Compound; Space group; Case; Method; Remark; Result
orthorhombic TiSi2 (titanium disilicide); Cmcm; vacancy-mediated Mg diffusion, on the Si site, paired with a V_Si, axes a < c < b; optB86b-vdW on r²SCAN geometries; "not checked against measurements; activation energies built on it missed their lab check"; "migration barrier (along [100]) 0.62 eV; upper bound on the migration barrier (within the (010) plane) 0.66 eV; upper bound on the migration barrier (in all three dimensions) 1.98 eV; top of the highest hop in which the guest moves (above the lowest guest-vacancy pair) 0.04 eV"
reaction Co(CH3N(CH3)CH2CHN(CH3)CH3)Cl* → CoCl* + CH3N(CH3)CH2CHN(CH3)CH3* on Co(0001); -; -; rev-vdW-DF2; "this method missed its lab check; an earlier saddle may be higher"; activation barrier from the adsorbed reactant 0.80 eV
amorphous In-Ga-Zn oxide (In:Ga:Zn = 5:1:3); -; "O atom (bonded to 3 In; to 4 In without the defect; 1.81 Å from the defect) at an O vacancy (charge +2; the missing O was bonded to 2 In and 1 Ga; nearest metals In at 1.4 Å, In at 2.5 Å, Zn at 2.9 Å, Ga at 3.0 Å and Zn at 3.3 Å)"; r²SCAN; "such values missed their lab check; a learned potential made the glass; includes a lasting rearrangement of the glass"; "quadrupole coupling C_Q of ¹⁷O 5.37 MHz; field-gradient asymmetry η 0.50"
bond-breaking step H2O2* → OOH* + hydrogen adatom on iridium (111) with a preadsorbed CH2CHCH2 density of 2.9 nm⁻²; -; slab cell with a surface area of 1.03 nm²; rev-vdW-DF2; "this method missed its lab check on clean surfaces' barriers; an adsorbed state may be short-lived"; reverse activation barrier from the separately adsorbed products 0.66 eV
Si2N2O (disilicon dinitride oxide); -; Si primary knock-on atom (PKA), sinoite-type lattice with c < b < a, bonded to 3 N, 1 O, 200-atom cell at 0 K, recoil direction about 3° from [100] and 59° from a bond to a neighbour, its line 1.5 Å off the N atom 0.9 Å ahead, one trajectory, recoil energy 51.4 eV; HSE06 on r²SCAN geometries; not checked against measurements; potential energy over the perfect crystal's (at the trajectory's highest frame) 40.87 eV
OH adsorbed on hydroxylated α-Al2O3(1-102), with 4.1 terminal OH and 4.1 bridging OH per nm²; -; molecular adsorbate, areal density 0.82 nm⁻²; r²SCAN+rVV10; a bond of the surface opens; "deformation energy of the surface 2.23 eV; deformation energy of the adsorbate 0.00 eV; interaction energy of the deformed adsorbate and surface -4.26 eV; nonlocal dispersion term of the adsorption energy -0.13 eV; zero-point energy change on adsorption 0.17 eV; highest harmonic wavenumber of the adsorbate 3659 cm-1"
reaction MoH2(EtCp)2* → MoH2(cyclo[C(CH2CH2)CHCHCHCH])(EtCp)* + H* on Mo(110) precovered with 9.1 O per nm²; -; slab cell with a surface area of 1.75 nm²; harmonic transition-state theory on r²SCAN+rVV10//rev-vdW-DF2; "the same calculation in rev-vdW-DF2 missed its lab check on clean surfaces' barriers; may be too fast, as any rise to the separated fragments isn't counted"; log10 of the reaction probability per collision from the gas (300 °C, if the layer doesn't block it) 0.0
the reaction N2H4* → NH2NH* + H* on Pt(111); -; -; r²SCAN+rVV10//rev-vdW-DF2; not checked against measurements; reaction energy (each species adsorbed separately) -0.27 eV
zircon-type hafnium orthosilicate; -; (Ti_Hf–P_Si) defect complex, charge -1, spin 1, about Cs symmetry, nucleus: P with 4 O at 1.51 to 1.56 Å, part of the defect, 3.17 Å from the atom with the most spin; PBEsol on HSE06 geometries; "the isotropic part lacks core polarization; in a test radical the isotropic part was over 25% off the all-electron value"; "isotropic ³¹P hyperfine coupling a 3.29 MHz; axial ³¹P hyperfine coupling b (A∥ = a + 2b) 1.44 MHz"
heavily cadmium-doped AlP (F-43m, 1.5×10²¹ dopant atoms/cm³ on 6.25% of the aluminum sites); -; periodic dopants in charge state q = 0, undoped lattice parameters from r2SCAN, w/o SOC; TASK on r²SCAN geometries; not checked against measurements; "Fermi level below the valence band edge 0.157 eV; Fermi level below the conduction band edge 2.530 eV"
amorphous indium gallium zinc oxide with an atomic ratio of In:Ga:Zn = 1:3:2; -; "O atom (bonded to 1 Ga and 2 Zn; 3.56 Å from the defect) at interstitial H (charge -1; as a hydroxyl; nearest metals Zn at 2.4 Å, Zn at 2.4 Å, Zn at 2.4 Å, Ga at 2.6 Å and In at 2.7 Å)"; r²SCAN; "such values missed their lab check; a learned potential made the glass; metals trap two of the electrons, and in HSE06 such forms are almost never as stable as charge +1; includes a lasting rearrangement of the glass"; "quadrupole coupling C_Q of ¹⁷O 4.83 MHz; field-gradient asymmetry η 0.84"
RuAl (CsCl-type) Σ7(321)[-111] STGB with Ti substituted for Al; -; number of solute atoms per unit GB area = 1.0 nm⁻²; PBEsol + Landauer transport; "the same calculation in r2SCAN missed its lab check on pure metals' clean boundaries; the solute hardly binds there; the solute's site lies off the boundary plane; may not be converged"; "specific resistance added to the clean boundary's 0.15 fΩ m²; specific resistance 1.21 fΩ m²; mean electron reflection probability 62.4 %; Landauer conductance per area 0.5138 ×10¹⁵ S/m²"
β-gallia; -; (V_Ga–Ca_Ga) defect complex, first Ga site 4-coordinate by O, mean 1.84 Å, second Ga site 4-coordinate by O, mean 1.84 Å, spin-only moments 3 μB (charge +3) and 4 μB (charge +2); HSE06; "it has rearranged away from the named sites; the same atoms are lower as another defect; the spin is unsure; one charge is never the lowest (negative U); one vibration describes it poorly; the host also self-traps holes; from an extrapolated curve; such barriers missed their lab check, and real ones can be far lower"; Marcus capture barrier (hole capture at charge +2) 0.68 eV
F-doped rutile GeO2 (P42/mnm) with 1.04% of the O sites substituted (7.5×10²⁰ cm⁻³); -; periodic dopants in charge state q = 0, undoped lattice parameters from r2SCAN, w/o SOC; r²SCAN; not checked against measurements; Fermi level above the conduction band edge (undoped host with as many electrons in jellium) 0.897 eV
(101)-oriented alpha-cristobalite SiO2 with a silanol number of 4.9 OH/nm2 (all single silanols); -; "reaction O-Ta(OEt)4* + H2O → O-Ta(OH)(OEt)3* + EtOH (co-reactant's ligand exchange; following O-H* + Ta(OEt)5 → O-Ta(OEt)4* + EtOH; the grafted Ta is bonded to one O and one OH of the surface), A_cell = 1.63 nm²"; HSE06-D3(BJ)//r²SCAN+rVV10; r2SCAN+rVV10 missed its lab check on barriers; "activation barrier (from the adsorbed state) 0.28 eV; transition-state energy (relative to the separated reactants) -0.53 eV; reverse barrier (from the adsorbed products) 0.06 eV"
a Si dangling bond (backed by two Si and one Ge) with added H near the interface of nitrided SiO2 on Si0.75Ge0.25(110) strained to Si; -; 1.0 Å into the Si0.75Ge0.25 from interface 2; HISS; "one site in one model; a lower structure may be missing; the same calculation in HSE06 missed its lab check"; passivation reaction energy (negative if exothermic) exchanging atoms with H2 molecules (Fermi level at mid-gap of Si0.75Ge0.25) -1.23 eV